Calculated properties

Calculations on the complex formed by substitutional W on the Hf site and an O self-interstitial in monoclinic hafnia (P21/c, No. 14) (charge state +1, total spin 1/2, approximate point group C1) with r2SCAN on HSE06 geometries (remark: this charge is never the stable one) yield a net spin on all the Hf atoms of -0.04 electrons, a net spin on all the O atoms of 1.04 electrons and a net spin on all the W atoms of 0.00 electrons. With HSEsol, we obtain for the complex formed by substitutional Ga on the Si site and substitutional P on the Si site in α-quartz silicon dioxide (P3221, No. 154) (lowest formation energy configuration for each q) (remark: the supercell may bias an open shell's anisotropy; not checked against measurements) a slope of the formation energy with tensile biaxial strain in the (001) plane (charge +1, Fermi level at the valence band top) of 1 meV/%, a slope of the formation energy with tensile strain under uniaxial stress along [100] (charge +1, Fermi level at the valence band top, minimum over orientations) of -27 meV/% and a slope of the formation energy with tensile strain under uniaxial stress along [100] (charge +1, Fermi level at the valence band top, maximum over orientations) of 30 meV/%. Calculations on HCOO adsorbed on Ir(211) with a precoverage of 1.8 CH2CHCH2 nm⁻² (surface cell area 1.09 nm²) with r2SCAN+rVV10//rev-vdW-DF2 (remark: the same calculation in rev-vdW-DF2 missed its lab check on clean surfaces) yield a formation energy (against H2O(g), CH4(g) and H2(g)) of 0.54 eV and a change in adsorption energy from the clean surface (positive if weaker) of 0.08 eV. Calculations on the complex formed by substitutional Ti on the Zr site and an O self-interstitial in baddeleyite (zirconium dioxide) (charge +1, spin 1/2, about C1 symmetry, nucleus: Ti with 7 O at 1.87 to 2.35 Å, part of the defect, 2.98 Å from the atom with the most spin) with DD-PBE0 on HSE06 geometries (remark: transition-metal guests' couplings missed their lab check) yield an isotropic ⁴⁷Ti hyperfine coupling a of 0.67 MHz and an axial ⁴⁷Ti hyperfine coupling b (A∥ = a + 2b) of 0.10 MHz.